DFT results

According to hybrid DFT (HSE06), the vacancy–N complex (V_C–N_C) in 3C-silicon carbide (F4̄3m, No. 216) (most stable configuration on the diffusion path) (remark: a rival form or path lies close; not checked against measurements) has a lowest principal value of the elastic dipole tensor for q = +1, EF = E_VBM (positive = expansive) of -16.1 eV, a middle of the three eigenvalues of the elastic dipole P, charge state q = +1, Fermi level pinned at the VBM, P > 0 for expansion of -14.3 eV and a largest elastic dipole eigenvalue at charge +1, Fermi energy at the valence-band maximum (positive if the lattice expands) of 7.7 eV.
According to hybrid DFT (HSE06), the vacancy–F complex (V_Ga–F_O) in β-gallium(III) oxide (most stable configuration of each charge state) (remark: the supercell may bias an open shell's anisotropy; not checked against measurements) has a lowest eigenvalue of the elastic dipole tensor in charge state 0 (positive for lattice expansion) of -8.3 eV, a P2 (q = 0), elastic dipole tensor eigenvalue with P1 ≤ P2 ≤ P3 (positive for expansion) of 0.2 eV and a maximum eigenvalue of the elastic dipole tensor Pij for q = 0 (positive = expansive) of 4.3 eV.
At the DD-r²SCAN level, Na on Hf's site in monoclinic HfO2 (P21/c) (in its lowest form at each charge) (remark: not checked against measurements) shows a lowest principal value of the elastic dipole tensor for q = -3, EF = E_VBM (positive = expansive) of 6.6 eV, a middle of the three eigenvalues of the elastic dipole P, charge state q = -3, Fermi level pinned at the VBM, P > 0 for expansion of 8.2 eV and a largest elastic dipole eigenvalue at charge -3, Fermi energy at the valence-band maximum (positive if the lattice expands) of 21.3 eV.
According to DD-r²SCAN, the Tc interstitial in silicon-I (most stable configuration of each charge state) has a lowest eigenvalue of the elastic dipole tensor in charge state 0 (positive for lattice expansion) of -0.1 eV, a P2 (q = 0), elastic dipole tensor eigenvalue with P1 ≤ P2 ≤ P3 (positive for expansion) of 1.1 eV and a maximum eigenvalue of the elastic dipole tensor Pij for q = 0 (positive = expansive) of 1.1 eV.
At the hybrid DFT (HSE06) level, N substituting for O in hexagonal lanthana (most stable configuration of each charge state) (remark: the supercell may bias an open shell's anisotropy; not checked against measurements) shows a lowest eigenvalue of the elastic dipole tensor in charge state 0 (positive for lattice expansion) of 2.1 eV, a P2 (q = 0), elastic dipole tensor eigenvalue with P1 ≤ P2 ≤ P3 (positive for expansion) of 2.9 eV and a maximum eigenvalue of the elastic dipole tensor Pij for q = 0 (positive = expansive) of 2.9 eV.
According to DD-r²SCAN, B substituting for Ga in wurtzite gallium(III) nitride (most stable configuration of each charge state) (remark: not checked against measurements) has a lowest principal value of the elastic dipole tensor for q = +1, EF = E_VBM (positive = expansive) of -11.3 eV, a middle of the three eigenvalues of the elastic dipole P, charge state q = +1, Fermi level pinned at the VBM, P > 0 for expansion of -11.3 eV and a largest elastic dipole eigenvalue at charge +1, Fermi energy at the valence-band maximum (positive if the lattice expands) of -2.0 eV.
According to hybrid DFT (HSE06), the Au interstitial in β-silicon nitride (most stable configuration of each charge state) (remark: not checked against measurements) has a lowest principal value of the elastic dipole tensor for q = -1, EF = E_VBM (positive = expansive) of 7.0 eV, a middle of the three eigenvalues of the elastic dipole P, charge state q = -1, Fermi level pinned at the VBM, P > 0 for expansion of 8.8 eV and a largest elastic dipole eigenvalue at charge -1, Fermi energy at the valence-band maximum (positive if the lattice expands) of 8.8 eV.
At the DD-r²SCAN level, Bi substituting for In in bixbyite indium(III) oxide (Ia3̄, No. 206) (most stable configuration of each charge state) (remark: not checked against measurements) shows a lowest eigenvalue of the elastic dipole tensor in charge state 0 (positive for lattice expansion) of 8.8 eV, a P2 (q = 0), elastic dipole tensor eigenvalue with P1 ≤ P2 ≤ P3 (positive for expansion) of 11.2 eV and a maximum eigenvalue of the elastic dipole tensor Pij for q = 0 (positive = expansive) of 12.6 eV.
At the DD-r²SCAN level, Se substituting for O in alpha-quartz silicon dioxide (most stable configuration of each charge state) (remark: not checked against measurements) shows a lowest eigenvalue of the elastic dipole tensor in charge state 0 (positive for lattice expansion) of 2.9 eV, a P2 (q = 0), elastic dipole tensor eigenvalue with P1 ≤ P2 ≤ P3 (positive for expansion) of 5.2 eV and a maximum eigenvalue of the elastic dipole tensor Pij for q = 0 (positive = expansive) of 13.0 eV.
According to DD-r²SCAN, the O–Si complex (Oᵢ–Si_Zr) in monoclinic zirconium dioxide (most stable configuration of each charge state) (remark: not checked against measurements) has a lowest eigenvalue of the elastic dipole tensor in charge state 0 (positive for lattice expansion) of -8.9 eV, a P2 (q = 0), elastic dipole tensor eigenvalue with P1 ≤ P2 ≤ P3 (positive for expansion) of -0.2 eV and a maximum eigenvalue of the elastic dipole tensor Pij for q = 0 (positive = expansive) of 5.1 eV.
According to hybrid DFT (HSE06), the vacancy–N complex (V_O–N_O) in MgO (magnesia) (Fm3̄m, No. 225) (most stable configuration on the diffusion path) (remark: a rival form or path lies close; not checked against measurements) has a lowest principal value of the elastic dipole tensor for q = +1, EF = E_VBM (positive = expansive) of 5.4 eV, a middle of the three eigenvalues of the elastic dipole P, charge state q = +1, Fermi level pinned at the VBM, P > 0 for expansion of 8.4 eV and a largest elastic dipole eigenvalue at charge +1, Fermi energy at the valence-band maximum (positive if the lattice expands) of 9.1 eV.
At the DFT (r2SCAN) level, the vacancy–Y complex (V_Al–Y_Al) in wurtzite aluminum nitride (P6₃mc, No. 186) (most stable configuration on the diffusion path) (remark: a rival form or path lies close; not checked against measurements) shows a lowest principal value of the elastic dipole tensor for q = -3, EF = E_VBM (positive = expansive) of -11.5 eV, a middle of the three eigenvalues of the elastic dipole P, charge state q = -3, Fermi level pinned at the VBM, P > 0 for expansion of 41.5 eV and a largest elastic dipole eigenvalue at charge -3, Fermi energy at the valence-band maximum (positive if the lattice expands) of 43.3 eV.
According to DFT (r2SCAN), the O–O complex (Oᵢ–Oᵢ) in α-aluminum oxide (most stable configuration of each charge state) (remark: not checked against measurements) has a lowest eigenvalue of the elastic dipole tensor in charge state 0 (positive for lattice expansion) of 24.8 eV, a P2 (q = 0), elastic dipole tensor eigenvalue with P1 ≤ P2 ≤ P3 (positive for expansion) of 32.3 eV and a maximum eigenvalue of the elastic dipole tensor Pij for q = 0 (positive = expansive) of 61.6 eV.